Computed values

Co6AgRu2Al6 (#69) by r2SCAN -> average DOS within approximately ±0.4 eV of the Fermi level 0.574 states/eV per atom, near-EF spin polarization -49.81 %, largest atomic spin magnetic moment 1.619 Bohr magnetons